Computed values

At the HSE06 on r2SCAN+rVV10 geometries level, a 4-layer stack of InSe in AbbA BccB CbbC AccA stacking (sites lettered from the bottom, anions in capitals) (remark: not checked against measurements) shows a change in average atomic-site electrostatic potential from layer 1 to layer 2 (numbered from the bottom up) of 12.7 mV, a change in average atomic-site electrostatic potential from layer 2 to layer 3 (numbered from the bottom up) of 0.0 mV and a change in average atomic-site electrostatic potential from layer 3 to layer 4 (numbered from the bottom up) of -12.7 mV.

At the rev-vdW-DF2 with spin-orbit coupling level, a 3-layer stack of H-MoTe2 in AbA BcB CaC stacking (sites lettered from the bottom, anions in capitals) (remark: not checked against measurements) shows a change in average atomic-site electrostatic potential from layer 1 to layer 2 (numbered from the bottom up) of -49.7 mV and a change in average atomic-site electrostatic potential from layer 2 to layer 3 (numbered from the bottom up) of -65.6 mV.

At the DFT (LDA) level, a 5-layer stack of BN in Ab Ca Ac Cb Bc stacking (stacking written from the bottom layer up, anion sites capitalized) (remark: not checked against measurements) shows a change in average atomic-site electrostatic potential from layer 1 to layer 2 (numbered from the bottom up) of -129.0 mV, a change in average atomic-site electrostatic potential from layer 2 to layer 3 (numbered from the bottom up) of -0.1 mV, a change in average atomic-site electrostatic potential from layer 3 to layer 4 (numbered from the bottom up) of 143.1 mV and a change in average atomic-site electrostatic potential from layer 4 to layer 5 (numbered from the bottom up) of -12.9 mV.

According to rev-vdW-DF2 with spin-orbit coupling, a 6-layer MoS₂ slab with the stacking sequence AbA BcB AbA BcB AbA BcB (stacking written from the bottom layer up, anion sites capitalized) (remark: not checked against measurements) has a change in average atomic-site electrostatic potential from layer 1 to layer 2 (numbered from the bottom up) of -51.4 mV, a change in average atomic-site electrostatic potential from layer 2 to layer 3 (numbered from the bottom up) of 60.6 mV, a change in average atomic-site electrostatic potential from layer 3 to layer 4 (numbered from the bottom up) of -60.6 mV, a change in average atomic-site electrostatic potential from layer 4 to layer 5 (numbered from the bottom up) of 60.4 mV and a change in average atomic-site electrostatic potential from layer 5 to layer 6 (numbered from the bottom up) of -70.4 mV.

According to r2SCAN+rVV10, a 3-layer stack of WSi2N4 in AbBcBbA BcCaCcB AbBcBbA stacking (stacking written from the bottom layer up, anion sites capitalized) (remark: not checked against measurements) has a change in average atomic-site electrostatic potential from layer 1 to layer 2 (numbered from the bottom up) of 132.3 mV, a Δne transferred upwards from layer 1 to layer 2 of -2.70 ×10¹² cm⁻², a change in average atomic-site electrostatic potential from layer 2 to layer 3 (numbered from the bottom up) of -132.3 mV and a Δne transferred upwards from layer 2 to layer 3 of 2.70 ×10¹² cm⁻².

At the HSE06 on r2SCAN+rVV10 geometries level, a stack of α-In2Se3-type Ga2Se3 (fourfold side down), α-In2Se3-type Ga2Se3 (fourfold side up) and α-In2Se3-type Ga2Se3 (fourfold side down) (bottom to top) in AbBcA BcAaB AbBcA stacking (stacking written from the bottom layer up, anion sites capitalized) (remark: not checked against measurements) shows a change in average atomic-site electrostatic potential from layer 1 to layer 2 (numbered from the bottom up) of 7.0 mV and a change in average atomic-site electrostatic potential from layer 2 to layer 3 (numbered from the bottom up) of -8.8 mV.

At the rev-vdW-DF2 level, a stack of α-In2Se3-type In2S3 (fourfold side down), α-In2Se3-type In2S3 (fourfold side up) and α-In2Se3-type In2S3 (fourfold side down) (bottom to top) in AbBcA BaCcB CaAbC stacking (stacking written from the bottom layer up, anion sites capitalized) (remark: not checked against measurements) shows a change in average atomic-site electrostatic potential from layer 1 to layer 2 (numbered from the bottom up) of 16.5 mV and a change in average atomic-site electrostatic potential from layer 2 to layer 3 (numbered from the bottom up) of -4.8 mV.

At the DFT (LDA) level, a stack of α-In2Se3 (fourfold side down), α-In2Se3 (fourfold side up) and α-In2Se3 (fourfold side down) (bottom to top) in AbBcA BaCcB CaAbC stacking (sites lettered from the bottom, anions in capitals) (remark: not checked against measurements) shows a change in average atomic-site electrostatic potential from layer 1 to layer 2 (numbered from the bottom up) of 43.8 mV and a change in average atomic-site electrostatic potential from layer 2 to layer 3 (numbered from the bottom up) of -39.3 mV.

According to rev-vdW-DF2, a 5-layer stack of WS2 in AbA CaC BcB CbC BaB stacking (stacking written from the bottom layer up, anion sites capitalized) (remark: not checked against measurements) has a change in average atomic-site electrostatic potential from layer 1 to layer 2 (numbered from the bottom up) of 68.9 mV, a change in average atomic-site electrostatic potential from layer 2 to layer 3 (numbered from the bottom up) of 60.7 mV, a change in average atomic-site electrostatic potential from layer 3 to layer 4 (numbered from the bottom up) of -0.1 mV and a change in average atomic-site electrostatic potential from layer 4 to layer 5 (numbered from the bottom up) of -68.3 mV.

At the HSE06 on r2SCAN+rVV10 geometries level, a 5-layer stack of GaS in AbbA BccB AbbA BccB AbbA stacking (stacking written from the bottom layer up, anion sites capitalized) (remark: not checked against measurements) shows a change in average atomic-site electrostatic potential from layer 1 to layer 2 (numbered from the bottom up) of 0.3 mV, a change in average atomic-site electrostatic potential from layer 2 to layer 3 (numbered from the bottom up) of 7.5 mV, a change in average atomic-site electrostatic potential from layer 3 to layer 4 (numbered from the bottom up) of -7.5 mV and a change in average atomic-site electrostatic potential from layer 4 to layer 5 (numbered from the bottom up) of -0.3 mV.

According to optB86b-vdW, a 5-layer stack of WSe2 in AbA BcB CbC BcB AbA stacking (sites lettered from the bottom, anions in capitals) (remark: not checked against measurements) has a change in average atomic-site electrostatic potential from layer 1 to layer 2 (numbered from the bottom up) of -40.3 mV, a change in average atomic-site electrostatic potential from layer 2 to layer 3 (numbered from the bottom up) of -0.9 mV, a change in average atomic-site electrostatic potential from layer 3 to layer 4 (numbered from the bottom up) of 0.9 mV and a change in average atomic-site electrostatic potential from layer 4 to layer 5 (numbered from the bottom up) of 40.3 mV.

At the optB86b-vdW level, a 4-layer MoSe₂ nanosheet with AbA–BcB–CbC–AcA interlayer registry (stacking written from the bottom layer up, anion sites capitalized) (remark: not checked against measurements) shows a change in average atomic-site electrostatic potential from layer 1 to layer 2 (numbered from the bottom up) of -41.3 mV, a change in average atomic-site electrostatic potential from layer 2 to layer 3 (numbered from the bottom up) of 0.0 mV and a change in average atomic-site electrostatic potential from layer 3 to layer 4 (numbered from the bottom up) of 41.3 mV.

At the HSE06 on r2SCAN+rVV10 geometries level, a 3-layer stack of MoSi2N4 in AbBcBbA BaAcAaB AbBcBbA stacking (stacking written from the bottom layer up, anion sites capitalized) (remark: not checked against measurements) shows a change in average atomic-site electrostatic potential from layer 1 to layer 2 (numbered from the bottom up) of 6.0 mV and a change in average atomic-site electrostatic potential from layer 2 to layer 3 (numbered from the bottom up) of -6.0 mV.